First-principles data

According to r2SCAN, BaO6SrZr2 (space group P4/mmm, no. 123) has a volume of 14.6 Å³/atom.